r2SCAN meta-GGA run on interstitial C in the coincidence interface of θ-CuAl2(001), terminated by Al, with WC-type TaN(0001), terminated by N, most stable interstitial site, one solute atom per 1.08 nm², matched at 3:15 surface cells, rotated by 15°, TaN strained by 0.1% and -3.7% (remark: not checked against measurements; an idealized interface, with no sites tried inside the TaN) finished: segregation energy from an interstitial site in bulk CuAl2 (negative if bound) = -0.53 eV